First-principles data

[derived from HSE06, and from the study of self-trapping (r2SCAN, with the carrier's self-interaction removed)] K2ZnGe2O6 (space group C2221): calculated band gap less the depth of the self-trapped hole's level = 2.61 eV
[derived from HSE06, and from the study of self-trapping (r2SCAN+rVV10, with the carrier's self-interaction removed)] NH₄PbBr₃ (space group Pnma, No. 62): calculated band gap less the depth of the self-trapped hole's level = 2.49 eV